ferroelectric LiTaO3 in R3c, Mo on Li's site, with the pure elements as reservoirs | HSE06 hybrid DFT (remark: a hybrid suits this metal reservoir poorly; not checked against measurements) | formation energy with Fermi level at valence band top (charge -1) 9.06 eV
sinoite (Si₂ON₂), zinc substitutional on silicon, with the pure elements as reservoirs | HSE06 hybrid DFT (remark: not checked against measurements) | formation energy with Fermi level at valence band top (charge -2) 11.07 eV
2H-WS₂, scandium substitutional on tungsten, in the growth that favours it most, with chemical potentials relative to the elements of -5.54 eV for Sc and -2.74 eV for W | r²SCAN+rVV10 with HSE06 band edges (remark: an unsure finite-size correction; not checked against measurements) | formation energy with Fermi level at valence band top (charge -3) 5.40 eV
alpha-SnO in P4/nmm, silver substitutional on tin, in the growth that favours it most, with chemical potentials relative to the elements of 0 eV for Ag and 0 eV for Sn | r²SCAN+rVV10 with HSE06 band edges + a hydrogenic model with r²SCAN's band mass (remark: an unsure finite-size correction; not converged with the cell's size; not checked against measurements) | formation energy with Fermi level at valence band top (charge 0) 1.58 eV
bixbyite In₂O₃, silicon substitutional on oxygen, in the growth that favours it most, with chemical potentials relative to the elements of -3.03 eV for Si and -3.07 eV for O | r²SCAN with HSE06 band edges (remark: an unsure finite-size correction; not checked against measurements) | formation energy with Fermi level at valence band top (charge +6) -9.21 eV | formation energy with Fermi level at valence band top (charge +5) -7.43 eV | formation energy with Fermi level at valence band top (charge +4) -5.72 eV | formation energy with Fermi level in mid gap -1.40 eV
anatase TiO₂ in I4₁/amd, gallium substitutional on titanium, in the growth that favours it most, with chemical potentials relative to the elements of -3.57 eV for Ga and -7.8 eV for Ti | r²SCAN with HSE06 band edges (remark: not checked against measurements) | formation energy with Fermi level at valence band top (charge +3) -0.45 eV | formation energy with Fermi level at valence band top (charge +2) 0.24 eV | formation energy with Fermi level at valence band top (charge -1) 2.88 eV | formation energy with Fermi level in mid gap 1.07 eV
rhombohedral BaTiO3 in R3m, C on Ba's site, with the pure elements as reservoirs | HSE06 hybrid DFT (remark: not converged with the cell's size; not checked against measurements) | formation energy with Fermi level at valence band top (charge +1) 4.93 eV
Al₂MgO₄ spinel in Fd3̄m, interstitial arsenic, in the growth that favours it most, with chemical potentials relative to the elements of 0 eV for As | r²SCAN with HSE06 band edges (remark: a lower state may be missing; the guest may have taken a host atom's site; an unsure finite-size correction; not checked against measurements) | formation energy with Fermi level at valence band top (charge -3) 25.66 eV
TiZrPb₂O₆ in R3m, sulfur substitutional on oxygen, on the 9b site with 1 Ti + 1 Zr neighbours at a mean 2.05 Å, with the pure elements as reservoirs | HSE06 hybrid DFT (remark: an unsure finite-size correction; not checked against measurements) | formation energy with Fermi level at valence band top (charge +6) -4.40 eV
B-Ta2O5 in C2/c, Si on O's site, on the 4e site with 2 Ta neighbours at a mean 1.91 Å, in the growth that favours it most, with chemical potentials relative to the elements of -0.85 eV for Si and -4.1 eV for O | r²SCAN with HSE06 band edges (remark: not checked against measurements) | formation energy with Fermi level at valence band top (charge +3) -7.68 eV
polar orthorhombic ZrO₂, iridium substitutional on zirconium, in the growth that favours it most, with chemical potentials relative to the elements of -0.66 eV for Ir and -8.99 eV for Zr | r²SCAN with HSE06 band edges (remark: not checked against measurements) | formation energy with Fermi level at valence band top (charge +3) -1.87 eV | formation energy with Fermi level at valence band top (charge +2) -1.32 eV | formation energy with Fermi level at valence band top (charge +1) -0.05 eV | formation energy with Fermi level at valence band top (charge 0) 1.87 eV | formation energy with Fermi level at valence band top (charge -1) 4.52 eV | formation energy with Fermi level at valence band top (charge -2) 8.63 eV
ZrHfO₄ in P1̄, interstitial titanium, an ordered alloy, in the growth that favours it most, with chemical potentials relative to the elements of -0.28 eV for Ti | r²SCAN with HSE06 band edges (remark: a lower state may be missing; an unsure finite-size correction; not checked against measurements) | formation energy with Fermi level at valence band top (charge +4) -10.65 eV